SrCaPd2CuGe3 (P1) by DFT-r2SCAN → density 6.407 g/cm3, mean nearest-neighbor separation 2.633 Å, cell parameter a 6.127 Å, lattice parameter b 6.133 Å, unit-cell edge length c 8.857 Å, mean nearest-neighbour (NN) distance of calcium for a coordination number of 14 3.280 Å
Sc2Ti2Cu8In3Ga (I4/mmm) by DFT-PBEsol → density 7.459 g/cm3, mean nearest-neighbor separation 2.649 Å, cell parameter a 6.385 Å, unit-cell edge length c 12.10 Å, mean nearest-neighbour (NN) distance of indium for a coordination number of 14 2.942 Å, mean nearest-neighbour (NN) distance of gallium for a coordination number of 14 2.871 Å